{"formula": "LiBeSb", "sg": "R3m", "xc": "a calculation of masses (PBEsol's bands fitted to HSE06's, with spin-orbit coupling)", "complexity factor of the electrons in HSE06": 13.7, "density-of-states mass of the electrons in HSE06 [mₑ]": 2.20, "electron mass in HSE06, in the lightest direction [mₑ]": 0.29, "electron mass in HSE06, in the heaviest direction [mₑ]": 1.29, "least vertical distance from the electrons' band to the next, near its edge, in HSE06 [eV]": 0.27, "assured complexity factor of the electrons in HSE06": 13.7}
{"formula": "RaS", "sg": "Cmcm", "xc": "a calculation of masses (PBEsol's bands fitted to HSE06's, without spin-orbit coupling)", "complexity factor of the electrons in HSE06": 1.1, "density-of-states mass of the electrons in HSE06 [mₑ]": 0.51, "electron mass in HSE06, in the lightest direction [mₑ]": 0.33, "electron mass in HSE06, in the heaviest direction [mₑ]": 0.90, "least vertical distance from the electrons' band to the next, near its edge, in HSE06 [eV]": 0.44, "assured complexity factor of the electrons in HSE06": 1.1}
{"formula": "CaIn3P3 (calcium indium phosphide)", "sg": "P3m1", "xc": "HSE06 hybrid DFT", "complexity factor of the electrons in HSE06": 1.0, "density-of-states mass of the electrons in HSE06 [mₑ]": 0.16, "electron mass in HSE06, in the lightest direction [mₑ]": 0.14, "electron mass in HSE06, in the heaviest direction [mₑ]": 0.17, "least vertical distance from the electrons' band to the next, near its edge, in HSE06 [eV]": 0.40, "assured complexity factor of the electrons in HSE06": 0.9}
{"formula": "tungsten sulfoselenide", "sg": "P-3m1", "xc": "a calculation of masses (PBEsol's bands fitted to HSE06's, with spin-orbit coupling)", "complexity factor of the electrons in HSE06": 5.7, "density-of-states mass of the electrons in HSE06 [mₑ]": 1.74, "electron mass in HSE06, in the lightest direction [mₑ]": 0.54, "electron mass in HSE06, in the heaviest direction [mₑ]": 0.57, "least vertical distance from the electrons' band to the next, near its edge, in HSE06 [eV]": 0.70, "assured complexity factor of the electrons in HSE06": 5.7}